First-principles data

| Crystal | Symmetry | System | Method | Remark | Electron affinity [eV] |
|---|---|---|---|---|---|
| trirutile LiNbWO$_{6}$ | - | (100) facet, 9.4-Å-thick slab | HSE06 hybrid DFT | - | 4.38 |
| LiGeBiTe3 | P3m1 | (11-20) surface, 6.4 Å film | vdW-DF3-opt2 | - | 4.36 |
| Na2ThF6 | P321 | (10-10) surface, 15.6 Å film | r2SCAN+SOC | - | 0.99 |
| YbBr2 | Pnnm | (010) surface, 13.5 Å film | GGA-PBEsol | 4f levels left out | 2.94 |
| YBO2Se | Cmc21 | (100) surface, 11.2 Å film | HSE06 hybrid DFT | - | 1.99 |
| In2Ga2S3Se | - | sheet | HSE06@PBE | doubtful | 4.04 |
| cubic CaZrF6 | Fm-3m | (001) surface, 8.5 Å film | HSE06 hybrid DFT | - | 2.21 |
| NaTl$_{2}$AlF$_{6}$ | No. 225 | (110) facet, 8.8-Å-thick slab | r2SCAN+rVV10 | - | 2.62 |
| InAl$_{4}$P$_{2}$As$_{3}$ | No. 8 | (010) facet, 8.0-Å-thick slab | DFT-LDA | - | 4.28 |
| CsScS$_{2}$ | No. 160 | (11$\bar{2}$0) facet, 17.2-Å-thick slab | HISS | - | 1.28 |
| NiCuS4 | C2/c | sheet, 1 layer | HISS | doubtful: the k-points may have missed a band edge, or a crossing of bands | 5.49 |
| CoFCl | - | two-dimensional (2D) nanosheet | HSE06 hybrid DFT | - | 4.18 |
| K$_{2}$SCl$_{6}$ | No. 12 | (001) facet, 11.1-Å-thick slab | r2SCAN+D3(BJ) | - | 4.22 |
| CdSnO$_{3}$ | No. 11 | (010) facet, 9.8-Å-thick slab | GGA-PBEsol | - | 5.29 |
| KNaCu$_{2}$Te$_{2}$ | No. 164 | (11$\bar{2}$0) facet, 8.8-Å-thick slab | GGA-PBEsol | - | 2.69 |
| Ge$_{3}$Si | No. 25 | (010) facet, 13.0 Å thick hydrogen-passivated film | DFT-LDA | - | 3.34 |
| SnWMoS6 | Cm | sheet, 1 layer | mBEEF | - | 5.60 |
| Ga3PAs2 | Cc | (010) surface, 5.9 Å film | HSE06 hybrid DFT | - | 4.63 |
| MnSb2O6 | P-31m | (11-20) surface, 5.2 Å film | r2SCAN meta-GGA | doubtful: the cell's symmetry or starting geometry may have kept it from a lower structure | 5.97 |
| Al$_{4}$NP$_{3}$ | No. 160 | (11$\bar{2}$0) facet, 3.7-Å-thick slab | HSE06 hybrid DFT | - | 3.36 |
| CaBi$_{2}$O$_{4}$ | No. 166 | two-dimensional (2D) nanosheet, 1-layer-thick film | mBEEF | - | 1.58 |
| LaSbP2 | Cm | (010) surface, 15.9 Å film | r2SCAN meta-GGA | - | 4.26 |
| Rb$_{2}$SbF$_{5}$ | No. 63 | (001) facet, 16.9-Å-thick slab | r2SCAN+D4 | - | 1.42 |
| Mg$_{8}$SiSn$_{3}$ | No. 221 | (111) facet, 11.5-Å-thick slab | DFT-LDA | - | 3.30 |